First-principles data

Q: What does PBEsol give for NbTa2CN2 (space group P-6m2)?
A: The enthalpy of formation is -1.01 eV/atom.

Task: estimate the PET-OMAD-S (machine-learned potential) result for hafnium tin selenide (HfSnSe4) (space group No. 82).
Answer: enthalpy of formation -0.57 eV/atom

Task: estimate the PBE+D3 result for Ga2BP3 (space group No. 156).
Answer: enthalpy of formation -0.26 eV/atom

Q: What does PET-OMAD-S (machine-learned potential) give for hafnium tungsten titanium carbide (HfWTiC3) (space group No. 156)?
A: The enthalpy of formation is -0.67 eV/atom.

Task: estimate the PBE result for silicon carbide (SiC) (space group No. 44).
Answer: enthalpy of formation 0.21 eV/atom
Measurements on SiC (phase not stated) find a formation enthalpy of -66.2 kJ/mol (298 K).

Q: What does PET-OMAD-S (machine-learned potential) give for ordered Ta0.5Nb0.5C (space group No. 164)?
A: The enthalpy of formation is -0.35 eV/atom.

Q: What does PBEsol give for Ti3Sb (space group P63/mmc)?
A: The enthalpy of formation is -0.41 eV/atom.

Q: What does AM05 give for titanium palladium silicide (TiPdSi) (space group No. 216)?
A: The enthalpy of formation is -0.70 eV/atom.

Task: estimate the PET-OMAD-S (machine-learned potential) result for SrSn3Te4 (space group Pm-3m).
Answer: enthalpy of formation -0.64 eV/atom

Q: What does PBEsol give for the Ta-Al-Ru compound TaAlRu2 (space group No. 123)?
A: The enthalpy of formation is -0.65 eV/atom.

Q: What does MACE-MPA-0 (machine-learned potential) give for beryllium zinc sulfide (BeZnS2) (space group No. 115)?
A: The enthalpy of formation is -0.91 eV/atom.

Q: What does MACE-MPA-0 (machine-learned potential) give for titanium molybdenum germanide (TiMoGe) (space group No. 160) (remark: doubtful: it relaxed to a cell whose proportions differ from the given one's by over 8%)?
A: The enthalpy of formation is -0.06 eV/atom.

Q: What does PET-OMat-S (machine-learned potential) give for ordered Ga0.5Al0.5P0.5Sb0.5 (space group No. 25)?
A: The enthalpy of formation is -0.26 eV/atom.

Q: What does r²SCAN give for the Ti-Cu-Al compound TiCuAl (space group No. 216)?
A: The enthalpy of formation is -0.23 eV/atom.

Q: What does PBEsol give for WSiC2 (space group P63mc)?
A: The enthalpy of formation is 0.30 eV/atom.

Q: What does PET-MAD-S 1.6 (machine-learned potential) give for W2Al3 (space group I4/mmm)?
A: The enthalpy of formation is 0.06 eV/atom.